First-principles data

r²SCAN predicts that SrSe (Fm-3m) (+3.6% shear strain between [001] and [110]) has a directional harmonic mean hole mass ⟨1/mh*⟩⁻¹ of 0.496 m0, a total energy per atom referenced to zero strain of 2.964 meV atom⁻¹ and a shear stress of 0.831 GPa. SCAN gives calcite-type BCrO3 a maximum atom-resolved spin moment of 2.875 Bohr magnetons. GGA-PBE gives CdPt2Sr2 (Immm, no. 71) (shear strain of +4.5% between the [100] and [010] directions) an electronic density of states near the Fermi level (within about 0.2 eV) of 0.443 states/eV per atom. GGA-PBEsol gives ScInO2Se (P2/m) (at 10 GPa) a mean atomic volume of 15.1 Å^3/atom.